Computed values

HSE06-D3(BJ)//r2SCAN+rVV10 predicts that the etch step (*O)3Si(OCH3) + HF(g) + H2O(g) → (*O)2SiF(OCH3) + *OH + H2O(g) (HF breaking the Si-O back bond, with H2O as the proton's relay) on α-cristobalite SiO2(101) with 4.9 single silanols per nm² (1.63 nm² cell) (remark: r2SCAN+rVV10 missed its lab check on barriers; a better way to the gas may need less) has an overall barrier height (greatest energy of any state above any preceding one, desorption steps included) of 1.77 eV.